{"formula": "triclinic ordered Sr2Si0.75Ge0.25O4", "sg": "P1", "xc": "MS0", "remark": "doubtful: it includes the strain energy of another functional's geometry", "mixing enthalpy with respect to P21/c Sr2SiO4 and P21/c Sr2GeO4 [meV/atom]": 2.534}